Computed values

Task: estimate the LDA result for TeSe2 [Cmmm] (remark: doubtful: it includes the strain energy of another functional's geometry).
Answer: total energy with respect to the C2 structure 58.45 meV atom⁻¹